First-principles data

VSbO₄ (vanadium antimonate) (space group C2, no. 5); HSE06; theoretical energy band gap: 2.68 eV
Sr2Zn2As3 (space group C2/m); evGW0; theoretical energy band gap: 0.88 eV
Nb₂O₄(TeO₃) (space group P2₁2₁2₁, no. 19); r²SCAN+D4; theoretical energy band gap: 2.98 eV
Al₂UO₆ (space group C2/m, no. 12); DD-r²SCANH with spin-orbit coupling; theoretical energy band gap: 3.36 eV
Na₂Au₈InAl₇ (space group I222, no. 23); r2SCAN; theoretical energy band gap: 0.00 eV
AgAuCl4 (space group C2/c); HSE06; theoretical energy band gap: 1.72 eV
HgZn₂F₆ (space group P3̄1m, no. 162), start: r²SCAN; GW (G0W0 from r²SCAN); theoretical energy band gap: 5.43 eV
ReAlSi (space group Imm2, no. 44); HSE06; theoretical energy band gap: 0.92 eV
GaTeI (space group Pnnm, no. 58); optB86b-vdW; theoretical energy band gap: 1.33 eV
Ca2YNbO6 (space group R3); PBEsol; theoretical energy band gap: 3.93 eV
Cs₂KBi (space group P6₃/mmc, no. 194); HSE06; theoretical energy band gap: 0.49 eV
6H-BaGeO3 (space group P63/mmc); HSE06; theoretical energy band gap: 2.53 eV
Tl₃InCl₄ (space group Pmmn, no. 59); HSE06; theoretical energy band gap: 2.55 eV
AgSb₅S₈ (space group P1̄, no. 2); HSE06; theoretical energy band gap: 1.42 eV
Hg₂AlPSe₂ (space group Cc, no. 9); HSE06; theoretical energy band gap: 1.13 eV
Sr₂Ta₂O₇ (strontium pyrotantalate) (space group Cmc2₁, no. 36); HSE06; theoretical energy band gap: 4.55 eV [experimental value: Sr2Ta2O7 (Cmcm): band gap = 4.5 eV]
Pt4Al4Si3 (space group P-43m); r2SCAN; theoretical energy band gap: 0.00 eV
Rb₂W₄O₁₃ (space group P1, no. 1); HSE06; theoretical energy band gap: 3.19 eV
LiOCN (lithium cyanate) (space group R3m, no. 160); HSE06; theoretical energy band gap: 6.33 eV
sanmartinite (zinc tungstate); G0W0 with spin-orbit coupling; theoretical energy band gap: 4.51 eV
thortveitite-type indium germanate; an optimally tuned hybrid with spin-orbit coupling; theoretical energy band gap: 5.11 eV [experimental value: band gap = 4.43 eV]
CsLiBi2 (space group R-3m); r2SCAN; theoretical energy band gap: 0.00 eV
RbZnVO₄ (space group P2₁/c, no. 14); r2SCAN; theoretical energy band gap: 4.06 eV
CsBi₃Se₅ (space group Pnma, no. 62); r²SCAN+rVV10; theoretical energy band gap: 1.39 eV